Calculated properties

* trigonal TaN (No. 164), biaxially strained by -1.5% in the (0001) plane: DFT-r2SCAN density of states within about 0.4 eV of the Fermi energy 0.216 states/eV per atom